DFT results

DFT (LDA) gives IrCuAs2I2 [P21/c] a DOS near EF (about ±0.4 eV) of 0.493 states/eV per atom.

DFT (LDA) predicts that orthorhombic MoNbV2O8 [Cmmm] has a DOS near EF (about ±0.4 eV) of 0.632 states/eV per atom, a spin polarisation of the electronic states near the Fermi level of 28.97 % and a largest on-site spin moment of 1.057 μ_B.

DFT-PBEsol predicts that orthorhombic Pt2MoSi3 [Pmc2_1] has a DOS near EF (about ±0.4 eV) of 0.210 states/eV per atom.

DFT-PBE predicts that trigonal NbMoN2 [P321] has a DOS near EF (about ±0.4 eV) of 0.562 states/eV per atom.